First-principles data

formula, symmetry, functional, partial DOS of Bi 6p states at E_F per eV and Bi atom
orthorhombic BiGaInCa, Pmmm, r²SCAN+rVV10, 0.28